DFT results

Formula & System & Functional & Minimum bond distance r$_{min}$(Al–O) [angstrom] & Maximum Al–O bond length [angstrom] & Al(surface)-C(adsorbate) bond distance [angstrom] \\
\hline
clean α-Al$_{2}$O$_{3}$(0001) & surface Al atom (bonded to 3 O, and to C of the adsorbate; 0.4 Å above the adsorbate-free surface's top heavy atom) beside intact adsorbed hexafluorobutadiene, coverage 0.73 per nm² & r2SCAN+rVV10 & 1.74 & 1.76 & 2.06 \\